First-principles data

Sc2GeSiO7 (space group Cm) | GGA-PBEsol | average Sc-site bond length (6 nearest neighbors): 2.120 angstrom
thortveitite-type scandium pyrosilicate | GGA-PBE | average Sc-site bond length (6 nearest neighbors): 2.139 angstrom
Sr2ScTaO6 (space group C2/m) | GGA-PBE | average Sc-site bond length (6 nearest neighbors): 2.114 angstrom
Pb2Sc2Te5 (space group Cm) | GGA-PBEsol | average Sc-site bond length (6 nearest neighbors): 2.972 angstrom
ScGaAl2O6 (space group Cm) | GGA-PBEsol | average Sc-site bond length (6 nearest neighbors): 2.085 angstrom